Simulation summary

LAK ΔSCF on r2SCAN geometries run on InGaZnO4 (amorphous, low density, 5.24 g/cm³), O atom (neighbours Ga at 1.75 Å (which has 3 O), Zn at 1.98 Å (5 O), Zn at 2.01 Å (4 O); 3.06 Å from the defect) at an O vacancy (charge +2; the missing O was bonded to 2 Ga and 1 Zn; nearest metals Ga at 2.3 Å, Ga at 2.8 Å, Zn at 3.4 Å and In at 4.0 Å) (remark: not checked against measurements; a learned potential made the glass; without the cell's charged background, about 0.2 eV higher per unit of positive charge) finished: O 1s BE shift vs. mean O BE of the defect-free film = 0.09 eV